The band of the twist of NH2 bonded to two Si (mixed with the Mo-N stretch of N bonded to Mo and Si; one mode per cell) at the reacting site after the step N-MoF5* + NH3 → N-MoF4(NH2)* + HF (earlier: MoF6 binds at N-H and loses F as HF; one surface proton had also moved) on β-Si3N4(0001) with 6.0 NH2 and 6.0 NH per nm² (1.5 nm² cell) was studied in GGA-PBEsol (remark: not checked against measurements; the product may have lower forms), where its infrared intensity I_⊥ (per cell, field perpendicular to the surface plane) equals 24 km/mol.
Within HSE06-D3(BJ)//r2SCAN+rVV10, the reaction H2O → OH* + H* (dissociative adsorption) on bare InP(110) (1.47 nm² cell) (remark: r2SCAN+rVV10 missed its lab check on barriers) is found to have an activation barrier relative to the adsorbed state of 1.60 eV, a TS energy vs. separated reactants of 0.68 eV and an E_b,rev from an intermediate state of 0.21 eV.
Within HSE06 on r2SCAN geometries, an O atom (bonded to 3 Ga; 2.88 Å from the defect) at interstitial H (charge -1; as H on metal; nearest metals Ga at 1.5 Å, Ga at 2.6 Å, Ga at 3.4 Å, Ga at 3.4 Å and Ga at 3.5 Å) in Ga2O3 with an amorphous structure (remark: such values missed their lab check; a learned potential made the glass; usually not the lowest form at this charge) is found to have a nuclear quadrupole coupling constant C_Q of ¹⁷O of 4.19 MHz.
The reaction O(surface) + 1/2 S2(g) → S(surface) + 1/2 O2(g) on initially bare rutile GeO2(110), after replacing 0.9 O per nm² by S (1.07 nm² cell) was studied in HSE06//r2SCAN+rVV10 (remark: not checked against measurements; sensitive to the slab's thickness), where its average ΔE of reaction over the coverage range from zero to the present coverage equals 1.63 eV.